DFT results

1. PdNb3S6 (R-3), (11-20) face, d_slab = 8.7 Å: r2SCAN+D3(BJ) WF 5.36 eV
2. CuPt3 (R-3m), (10-10) face, d_slab = 6.3 Å: DFT (PBEsol) WF 5.63 eV